{"formula": "splitting of the Ti–N bond of Ti(OH)3-NH2 (a molecular model of the oxidised surface of titanium nitride) on reaction with H3PO4 in water", "case": "3 additional explicit H₂O, etchant at 1 mol L⁻¹, path starting with binding of the new group at the metal center", "xc": "PBE0-D3(BJ)/SMD//B3LYP-D4", "remark": "this method missed its lab check; includes the metal's uptake of water; the metal may hold too few waters", "Gibbs energy of the reactant complex relative to the separated reactants (25 °C) [kJ/mol]": -22.8, "Gibbs energy of the first transition state relative to the separated reactants (Ti-O forms, 25 °C) [kJ/mol]": -15.7, "Gibbs energy of the first intermediate relative to the separated reactants (with the bond whole and a new group other than water on the metal, 25 °C) [kJ/mol]": -54.0, "Gibbs energy of the second transition state relative to the separated reactants (Ti-O forms, 25 °C) [kJ/mol]": -23.1, "Gibbs energy of the second intermediate relative to the separated reactants (with the bond whole and a new group other than water on the metal, 25 °C) [kJ/mol]": -49.7, "Gibbs energy of the third transition state relative to the separated reactants (Ti-N breaks and H transfer, 25 °C) [kJ/mol]": -11.1}
{"formula": "NH3-aided reaction of Si(NHSiH3)3-NH2 (SiN cluster model) with liquid water to break the Si-N bond", "case": "extra explicit waters: 3, etchant: 1 M, mechanism: associative", "xc": "PBE0-D3(BJ)/SMD//B3LYP-D4", "remark": "this method missed its lab check", "Gibbs energy of the reactant complex relative to the separated reactants (25 °C) [kJ/mol]": 16.7, "Gibbs energy of the first transition state relative to the separated reactants (Si-O forms and H transfer, 25 °C) [kJ/mol]": 61.3, "Gibbs energy of the first intermediate relative to the separated reactants (adduct, 25 °C) [kJ/mol]": 59.5, "Gibbs energy of the second transition state relative to the separated reactants (H transfer, 25 °C) [kJ/mol]": 55.8, "Gibbs energy of the second intermediate relative to the separated reactants (adduct, 25 °C) [kJ/mol]": 10.5, "Gibbs energy of the product complex relative to the separated reactants (25 °C) [kJ/mol]": -29.9}
{"formula": "aqueous cleavage of the Ge-Si bond of Ge(OSiH3)2(SiH3)-SiH3 (a cluster model of SiGe under its native oxide) by F⁻", "case": "extra explicit waters: 3, etchant: 1 M, mechanism: associative", "xc": "PBE0-D3(BJ)/SMD//B3LYP-D4", "remark": "this method missed its lab check", "Gibbs energy of the reactant complex relative to the separated reactants (25 °C) [kJ/mol]": 18.9, "Gibbs energy of the first intermediate relative to the separated reactants (adduct, 25 °C) [kJ/mol]": 25.4, "Gibbs energy of the second transition state relative to the separated reactants (Ge-O forms and Ge-Si breaks, 25 °C) [kJ/mol]": 141.0, "Gibbs energy of the second intermediate relative to the separated reactants (with the bond broken and a new group on the center, 25 °C) [kJ/mol]": 134.7, "Gibbs energy of the product complex relative to the separated reactants (25 °C) [kJ/mol]": 9.7}
{"formula": "aqueous cleavage of the Si-Si bond of SiH2(OH)-SiH2BH3⁻ (a cluster model of boron-doped silicon) by water", "case": "direct mechanism in pure water, no adduct, 3 extra explicit H2O", "xc": "PBE0-D3(BJ)/SMD//B3LYP-D4", "remark": "this method missed its lab check", "Gibbs energy of the reactant complex relative to the separated reactants (25 °C) [kJ/mol]": 11.8, "Gibbs energy of the transition state relative to the separated reactants (Si-O forms, Si-Si breaks and 4 H transfers, 25 °C) [kJ/mol]": 166.1, "Gibbs energy of the product complex relative to the separated reactants (25 °C) [kJ/mol]": -77.1}
{"formula": "breaking of the silicon–silicon bond in SiH2(SiH3)-SiH3 (a molecular model of silicon) by HF together with HCl in water", "case": "reactants plus 3 explicit H2O, preformed etchant complex conc. 1 M, direct non-adduct route", "xc": "ωB97M-V/SMD//B3LYP-D4", "remark": "this method missed its lab check; a structure keeps a stray imaginary mode", "Gibbs energy of the reactant complex relative to the separated reactants (25 °C) [kJ/mol]": 29.8}
{"formula": "aqueous-phase Si-N cleavage by HF + AcOH in Si(NH2)2F-NHSiH3 (SiN cluster model)", "case": "associative route in 1 M pre-associated etchant with 3 extra explicit solvent waters", "xc": "ωB97M-V/C-PCM//B3LYP-D4", "remark": "this method missed its lab check", "Gibbs energy of the reactant complex relative to the separated reactants (25 °C) [kJ/mol]": 14.3, "Gibbs energy of the first intermediate relative to the separated reactants (adduct, 25 °C) [kJ/mol]": -48.3, "Gibbs energy of the second intermediate relative to the separated reactants (adduct, 25 °C) [kJ/mol]": -46.2, "Gibbs energy of the third transition state relative to the separated reactants (Si-O forms, 25 °C) [kJ/mol]": -28.9, "Gibbs energy of the third intermediate relative to the separated reactants (adduct, 25 °C) [kJ/mol]": -70.3, "Gibbs energy of the fourth intermediate relative to the separated reactants (adduct, 25 °C) [kJ/mol]": -75.2}
{"formula": "wet-etch step in which H3PO4 in water breaks the Sn-O bond of the SnO2 cluster model Sn(OH)3-OSn(OH)3", "case": "3 additional explicit H₂O, etchant at 1 mol L⁻¹, path starting with binding of the new group at the metal center", "xc": "ωB97M-V/SMD//B3LYP-D4", "remark": "this method missed its lab check; includes the metal's uptake of water; the metal may hold too few waters; forms with a further bridge, which can be much lower, were left out", "Gibbs energy of the reactant complex relative to the separated reactants (25 °C) [kJ/mol]": -42.0, "Gibbs energy of the first transition state relative to the separated reactants (Sn-O forms and H transfer, 25 °C) [kJ/mol]": -28.3, "Gibbs energy of the first intermediate relative to the separated reactants (with the bond whole and a new group other than water on the metal, 25 °C) [kJ/mol]": -46.1, "Gibbs energy of the second intermediate relative to the separated reactants (with the bond whole and a new group other than water on the metal, 25 °C) [kJ/mol]": -97.9, "Gibbs energy of the product complex relative to the separated reactants (25 °C) [kJ/mol]": -48.8}
{"formula": "F⁻-induced Ge–O bond scission in the GeO2 model cluster Ge(OH)3-OGeH3 in water", "case": "extra explicit waters: 3, etchant: 1 M, mechanism: associative", "xc": "ωB97M-V/SMD//B3LYP-D4", "remark": "this method missed its lab check", "Gibbs energy of the reactant complex relative to the separated reactants (25 °C) [kJ/mol]": 21.4, "Gibbs energy of the first transition state relative to the separated reactants (Ge-F forms, 25 °C) [kJ/mol]": 30.2, "Gibbs energy of the first intermediate relative to the separated reactants (adduct, 25 °C) [kJ/mol]": 13.8, "Gibbs energy of the second transition state relative to the separated reactants (2 H transfers, 25 °C) [kJ/mol]": 73.2, "Gibbs energy of the second intermediate relative to the separated reactants (adduct, 25 °C) [kJ/mol]": 67.8, "Gibbs energy of the third transition state relative to the separated reactants (Ge-O breaks, 25 °C) [kJ/mol]": 69.2}
{"formula": "aqueous cleavage of the Si-H bond of Si(BH3⁻)(SiH3)(OH)-H (a cluster model of silicon with boron) by water", "case": "direct mechanism in pure water, no adduct, 3 extra explicit H2O", "xc": "DLPNO-CCSD(T)/CBS//B3LYP-D4 plus ωB97M-V/SMD solvation", "remark": "this method missed its lab check", "Gibbs energy of the reactant complex relative to the separated reactants (25 °C) [kJ/mol]": 20.8, "Gibbs energy of the transition state relative to the separated reactants (Si-O forms, Si-H breaks and 3 H transfers, 25 °C) [kJ/mol]": 163.7, "Gibbs energy of the product complex relative to the separated reactants (25 °C) [kJ/mol]": -60.3}
{"formula": "aqueous reaction between the OH⁻ anion and Si(OH)3-CH2SiH3 (a cluster analogue of SiC or SiCO) that breaks the Si–C linkage", "case": "extra explicit waters: 3, etchant: 1 M, mechanism: associative", "xc": "PBE0-D3(BJ)/SMD//B3LYP-D4", "remark": "this method missed its lab check", "Gibbs energy of the reactant complex relative to the separated reactants (25 °C) [kJ/mol]": -9.8, "Gibbs energy of the first transition state relative to the separated reactants (Si-O forms, 25 °C) [kJ/mol]": 50.0, "Gibbs energy of the intermediate relative to the separated reactants (adduct, 25 °C) [kJ/mol]": 37.3, "Gibbs energy of the second transition state relative to the separated reactants (Si-C breaks and H transfer, 25 °C) [kJ/mol]": 93.4, "Gibbs energy of the product complex relative to the separated reactants (25 °C) [kJ/mol]": -85.9}
{"formula": "wet-etch step in which H3PO4 in water breaks the Ti-O bond of the TiO2 cluster model Ti(OH)3-OTi(OH)3", "case": "3 additional explicit H₂O, etchant at 1 mol L⁻¹, path starting with binding of the new group at the metal center", "xc": "PBE0-D3(BJ)/SMD//B3LYP-D4", "remark": "this method missed its lab check; includes the metal's uptake of water; the metal may hold too few waters; forms with a further bridge, which can be much lower, were left out", "Gibbs energy of the reactant complex relative to the separated reactants (25 °C) [kJ/mol]": -12.4, "Gibbs energy of the first transition state relative to the separated reactants (Ti-O forms, 25 °C) [kJ/mol]": -0.1, "Gibbs energy of the first intermediate relative to the separated reactants (with the bond whole and a new group other than water on the metal, 25 °C) [kJ/mol]": -24.3, "Gibbs energy of the second transition state relative to the separated reactants (Ti-O forms, 25 °C) [kJ/mol]": -9.0, "Gibbs energy of the second intermediate relative to the separated reactants (with the bond whole and a new group other than water on the metal, 25 °C) [kJ/mol]": -29.8, "Gibbs energy of the third transition state relative to the separated reactants (H transfer, 25 °C) [kJ/mol]": 3.0}
{"formula": "Si–O bond cleavage in the silicon oxynitride cluster model Si(OSiH3)2(NH2)-OSiH3 by OH⁻ in aqueous solution", "case": "extra explicit waters: 3, etchant: 1 M, mechanism: associative", "xc": "ωB97M-V/C-PCM//B3LYP-D4", "remark": "this method missed its lab check", "Gibbs energy of the reactant complex relative to the separated reactants (25 °C) [kJ/mol]": 39.2, "Gibbs energy of the first transition state relative to the separated reactants (Si-O forms, 25 °C) [kJ/mol]": 45.5, "Gibbs energy of the intermediate relative to the separated reactants (adduct, 25 °C) [kJ/mol]": -5.9, "Gibbs energy of the second transition state relative to the separated reactants (Si-O breaks, 25 °C) [kJ/mol]": 25.4, "Gibbs energy of the product complex relative to the separated reactants (25 °C) [kJ/mol]": -27.3}
{"formula": "Ge–Si oxidation by H2O2(aq) in SiGe modeled as the GeH(GeH3)2-SiH3 cluster", "case": "1 M etchant, +3 explicit H2O, multi-step oxidation", "xc": "ωB97M-V/C-PCM//B3LYP-D4", "remark": "this method missed its lab check", "Gibbs energy of the reactant complex relative to the separated reactants (25 °C) [kJ/mol]": 49.5, "Gibbs energy of the first transition state relative to the separated reactants (Si-O forms and 2 H transfers, 25 °C) [kJ/mol]": 120.1, "Gibbs energy of the intermediate relative to the separated reactants (with the bond whole, 25 °C) [kJ/mol]": 110.9, "Gibbs energy of the second transition state relative to the separated reactants (Ge-O forms, Ge-Si breaks, O-O breaks and 2 H transfers, 25 °C) [kJ/mol]": 141.4, "Gibbs energy of the product complex relative to the separated reactants (25 °C) [kJ/mol]": -374.8}
{"formula": "aqueous cleavage of the Si-O bond of SiF3-OPO(OH)2 (a cluster model of phosphosilicate glass) by HF with H3O⁺", "case": "associative route in 1 M pre-associated etchant with 3 extra explicit solvent waters", "xc": "r2SCAN-D4/SMD//B3LYP-D4", "remark": "this method missed its lab check", "Gibbs energy of the reactant complex relative to the separated reactants (25 °C) [kJ/mol]": -0.9, "Gibbs energy of the first transition state relative to the separated reactants (Si-F forms and H transfer, 25 °C) [kJ/mol]": 11.7, "Gibbs energy of the first intermediate relative to the separated reactants (adduct, 25 °C) [kJ/mol]": -29.2, "Gibbs energy of the second transition state relative to the separated reactants (Si-O forms, 25 °C) [kJ/mol]": -18.0, "Gibbs energy of the second intermediate relative to the separated reactants (adduct, 25 °C) [kJ/mol]": -33.9, "Gibbs energy of the third transition state relative to the separated reactants (Si-O breaks, 25 °C) [kJ/mol]": -10.3}
{"formula": "the aqueous cleavage of the Si-Br bond of Si(SiH3)3-Br (a cluster model of silicon after a halogen's etch) by water (helped by F⁻)", "case": "3 further explicit waters, etchant at 1 mol/L, associative path", "xc": "ωB97M-V/SMD//B3LYP-D4", "remark": "this method missed its lab check", "Gibbs energy of the reactant complex relative to the separated reactants (25 °C) [kJ/mol]": 27.5, "Gibbs energy of the intermediate relative to the separated reactants (adduct, 25 °C) [kJ/mol]": 12.2, "Gibbs energy of the product complex relative to the separated reactants (25 °C) [kJ/mol]": -25.3}
{"formula": "HF-assisted hydrolysis of the Si–F bond in Si(OH)3-F in aqueous solution", "case": "extra explicit waters: 3, etchant: 1 M, mechanism: associative", "xc": "ωB97M-V/C-PCM//B3LYP-D4", "remark": "this method missed its lab check", "Gibbs energy of the reactant complex relative to the separated reactants (25 °C) [kJ/mol]": 21.0, "Gibbs energy of the first transition state relative to the separated reactants (Si-O forms and 3 H transfers, 25 °C) [kJ/mol]": 70.0, "Gibbs energy of the intermediate relative to the separated reactants (adduct, 25 °C) [kJ/mol]": 58.6, "Gibbs energy of the second transition state relative to the separated reactants (Si-F breaks and H transfer, 25 °C) [kJ/mol]": 85.2, "Gibbs energy of the product complex relative to the separated reactants (25 °C) [kJ/mol]": 41.8}
{"formula": "F⁻-induced Sn–O bond scission in the SnO2 model cluster Sn(OH)3-OSn(OH)3 in water", "case": "4 additional explicit H₂O, etchant at 1 mol L⁻¹, path starting with binding of the new group at the metal center", "xc": "PBE0-D3(BJ)/SMD//B3LYP-D4", "remark": "this method missed its lab check; includes the metal's uptake of water; the metal may hold too few waters; forms with a further bridge, which can be much lower, were left out", "Gibbs energy of the reactant complex relative to the separated reactants (25 °C) [kJ/mol]": -72.6, "Gibbs energy of the first transition state relative to the separated reactants (Sn-F forms and 2 H transfers, 25 °C) [kJ/mol]": -23.4, "Gibbs energy of the first intermediate relative to the separated reactants (with the bond whole and a new group other than water on the metal, 25 °C) [kJ/mol]": -55.4, "Gibbs energy of the second transition state relative to the separated reactants (2 H transfers, 25 °C) [kJ/mol]": -52.7, "Gibbs energy of the second intermediate relative to the separated reactants (with the bond whole and a new group other than water on the metal, 25 °C) [kJ/mol]": -88.0, "Gibbs energy of the third transition state relative to the separated reactants (Sn-O breaks, 25 °C) [kJ/mol]": -50.0}
{"formula": "Si–C bond cleavage in the SiC or SiCO cluster model SiF3-CH2SiH3 by HF in aqueous solution", "case": "extra explicit waters: 3, etchant: 1 M, mechanism: associative", "xc": "ωB97M-V/SMD//B3LYP-D4", "remark": "this method missed its lab check", "Gibbs energy of the reactant complex relative to the separated reactants (25 °C) [kJ/mol]": 30.2, "Gibbs energy of the first transition state relative to the separated reactants (Si-F forms and H transfer, 25 °C) [kJ/mol]": 39.2, "Gibbs energy of the intermediate relative to the separated reactants (adduct, 25 °C) [kJ/mol]": 14.2, "Gibbs energy of the second transition state relative to the separated reactants (Si-O forms, Si-C breaks and 2 H transfers, 25 °C) [kJ/mol]": 141.4, "Gibbs energy of the product complex relative to the separated reactants (25 °C) [kJ/mol]": -64.4}
{"formula": "aqueous cleavage of the As-O bond of As(OH)2-OAs(OH)2 (a cluster model of the native oxide of a III-V compound of As) by OH⁻", "case": "extra explicit waters: 3, etchant: 1 M, mechanism: associative", "xc": "ωB97M-V/C-PCM//B3LYP-D4", "remark": "this method missed its lab check", "Gibbs energy of the reactant complex relative to the separated reactants (25 °C) [kJ/mol]": -29.7, "Gibbs energy of the first transition state relative to the separated reactants (As-O forms, 25 °C) [kJ/mol]": 13.9, "Gibbs energy of the intermediate relative to the separated reactants (adduct, 25 °C) [kJ/mol]": 2.6, "Gibbs energy of the second transition state relative to the separated reactants (As-O breaks, 25 °C) [kJ/mol]": 39.3, "Gibbs energy of the product complex relative to the separated reactants (25 °C) [kJ/mol]": -27.3}
{"formula": "the aqueous cleavage of the Si-N bond of Si(NHSiH3)(OH)2-NHSiH3 (a cluster model of silicon nitride) by HF2⁻", "case": "3 further explicit waters, etchant at 1 mol/L, associative path", "xc": "ωB97M-V/C-PCM//B3LYP-D4", "remark": "this method missed its lab check", "Gibbs energy of the reactant complex relative to the separated reactants (25 °C) [kJ/mol]": 11.6, "Gibbs energy of the first transition state relative to the separated reactants (Si-F forms, 25 °C) [kJ/mol]": 62.8, "Gibbs energy of the intermediate relative to the separated reactants (adduct, 25 °C) [kJ/mol]": 11.7, "Gibbs energy of the second transition state relative to the separated reactants (Si-N breaks, 25 °C) [kJ/mol]": 13.8, "Gibbs energy of the product complex relative to the separated reactants (25 °C) [kJ/mol]": -11.8}
{"formula": "wet-etch step in which HF in water breaks the In-As bond of the InAs cluster model In(OH)2(H2O)-AsH2", "case": "3 additional explicit H₂O, etchant at 1 mol L⁻¹, path starting with binding of the new group at the metal center", "xc": "ωB97M-V/C-PCM//B3LYP-D4", "remark": "this method missed its lab check; includes the metal's uptake of water; the metal may hold too few waters", "Gibbs energy of the reactant complex relative to the separated reactants (25 °C) [kJ/mol]": -28.1, "Gibbs energy of the first intermediate relative to the separated reactants (with the bond whole and a new group other than water on the metal, 25 °C) [kJ/mol]": -10.7, "Gibbs energy of the second transition state relative to the separated reactants (3 H transfers, 25 °C) [kJ/mol]": 64.3, "Gibbs energy of the second intermediate relative to the separated reactants (with the bond whole and a new group other than water on the metal, 25 °C) [kJ/mol]": 16.7, "Gibbs energy of the third transition state relative to the separated reactants (In-As breaks, 25 °C) [kJ/mol]": 37.7, "Gibbs energy of the product complex relative to the separated reactants (25 °C) [kJ/mol]": 5.0}
{"formula": "the aqueous cleavage of the Si-N bond of SiCl(OH)2-NHSiH3 (a cluster model of nitride with leftover Cl) by water (helped by H3PO4)", "case": "3 further explicit waters, etchant at 1 mol/L, associative path", "xc": "r2SCAN-D4/SMD//B3LYP-D4", "remark": "this method missed its lab check", "Gibbs energy of the reactant complex relative to the separated reactants (25 °C) [kJ/mol]": 7.8, "Gibbs energy of the first transition state relative to the separated reactants (Si-O forms, 25 °C) [kJ/mol]": 42.0, "Gibbs energy of the first intermediate relative to the separated reactants (adduct, 25 °C) [kJ/mol]": 29.8, "Gibbs energy of the second transition state relative to the separated reactants (2 H transfers, 25 °C) [kJ/mol]": 36.1, "Gibbs energy of the second intermediate relative to the separated reactants (adduct, 25 °C) [kJ/mol]": -6.1, "Gibbs energy of the third transition state relative to the separated reactants (Si-N breaks, 25 °C) [kJ/mol]": 10.8}
{"formula": "Si-Ge bond breaking by HF2⁻(aq) in SiGe modeled as a SiH2F-GeH3 cluster", "case": "extra explicit waters: 3, etchant: 1 M, mechanism: associative", "xc": "DLPNO-CCSD(T)/CBS//B3LYP-D4 plus ωB97M-V/SMD solvation", "remark": "this method missed its lab check", "Gibbs energy of the reactant complex relative to the separated reactants (25 °C) [kJ/mol]": 29.6, "Gibbs energy of the first intermediate relative to the separated reactants (adduct, 25 °C) [kJ/mol]": 15.4, "Gibbs energy of the second transition state relative to the separated reactants (Si-Ge breaks, 25 °C) [kJ/mol]": 48.3, "Gibbs energy of the second intermediate relative to the separated reactants (with the bond broken and a new group on the center, 25 °C) [kJ/mol]": 40.0, "Gibbs energy of the third transition state relative to the separated reactants (Si-F forms and H transfer, 25 °C) [kJ/mol]": 43.3, "Gibbs energy of the third intermediate relative to the separated reactants (with the bond broken and a new group on the center, 25 °C) [kJ/mol]": 28.3}
{"formula": "Si(OSiH3)(OH)2–CH3 + HF (aqueous Si–C cleavage, low-k organosilicate cluster model)", "case": "extra explicit waters: 3, etchant: 1 M, mechanism: associative", "xc": "LC-ωPBE-D3(BJ)/SMD//B3LYP-D4", "remark": "this method missed its lab check", "Gibbs energy of the reactant complex relative to the separated reactants (25 °C) [kJ/mol]": 18.9, "Gibbs energy of the first transition state relative to the separated reactants (Si-F forms and 4 H transfers, 25 °C) [kJ/mol]": 113.2, "Gibbs energy of the intermediate relative to the separated reactants (adduct, 25 °C) [kJ/mol]": 47.6, "Gibbs energy of the second transition state relative to the separated reactants (Si-C breaks and 3 H transfers, 25 °C) [kJ/mol]": 164.0, "Gibbs energy of the product complex relative to the separated reactants (25 °C) [kJ/mol]": -89.4}